We ran r2SCAN with a full core hole on an O atom (neighbours Zn at 1.96 Å (which has 4 O), Ga at 2.03 Å (5 O), In at 2.11 Å (6 O), In at 2.33 Å (6 O)) in amorphous oxide with a metal composition of In:Ga:Zn = 2:3:1 (defect-free, melt-quenched sample 6, broadened by 1 eV, energy scale aligned to the experimental peak of ZnO) (remark: such values missed their lab check; a learned potential made the glass) and found that its O K-edge absorption threshold (taken at a cross-section of 0.25 Mb) is 532.00 eV, its O K-edge XAS centroid (528–548 eV) is 538.50 eV, its oxygen K-edge absorption peak energy (1st of 4 peaks) is 533.7 eV, its O K-edge photoabsorption peak location (no. 2 of 4) is 536.7 eV, its O K-edge XAS peak energy E<sub>peak</sub> (3rd of 4) is 540.1 eV and its X-ray absorption peak energy E<sub>p</sub> (O K edge, 4th of 4 peaks) is 544.5 eV. When an O atom (bonded to 2 Ga and 2 Zn; 3.36 Å from the defect) at an O vacancy holding one H (charge +1; as H on metal; the missing O was bonded to 1 Ga and 2 Zn; nearest metals Zn at 1.7 Å, Zn at 2.0 Å, Ga at 2.9 Å, Ga at 3.0 Å and Ga at 3.4 Å) in amorphous Ga-Zn-O with Ga:Zn = 1:1 is calculated with HSE06 on r2SCAN geometries (remark: such values missed their lab check; a learned potential made the glass), the electric quadrupole coupling constant C_Q of the O-17 nucleus is 2.96 MHz. We ran PBEsol on HSE06 geometries on K at the Ga position (KGa) in wurtzite GaN (space group P6<sub>3</sub>mc) (charge +1, spin 3/2, about Cs symmetry, nucleus: K with 5 N at 2.36 to 3.20 Å, part of the defect, 2.36 Å from the atom with the most spin) (remark: a state with opposed spins is lower; the ground state is unsure; the isotropic part lacks core polarization) and found that its isotropic hyperfine constant a<sub>iso</sub> of potassium-39 is 0.05 MHz and its b for ³⁹K (A∥ = a + 2b) is -0.94 MHz. When gallium-doped cubic ZnS (space group F-43m), 6.25% Zn-site substitution, 1.6×10²¹ cm⁻³ (neutral dopants in a periodic supercell, undoped r2SCAN lattice parameters, without SOC) is calculated with HSE06 on r2SCAN geometries (remark: not checked against measurements), the calculated mean energy of the in-gap dopant band (majority spin, VBM = 0) is 2.87 eV, the calculated lower edge of the majority-spin in-gap impurity band relative to the VBM is 2.51 eV, the calculated top of the majority-spin in-gap impurity band relative to the VBM is 2.90 eV, the occupied fraction of the impurity-derived majority-spin gap states is 100 %, the Ga character of the majority-spin in-gap impurity band is 40 % and the proportion of the impurity-induced majority-spin gap states on the gallium atom's nearest neighbours is 46 %.